- NiTi8 (I4/mmm), P = 12 GPa: PET-OMAD-S (machine-learned potential) atomic volume 14.1 Å³/atom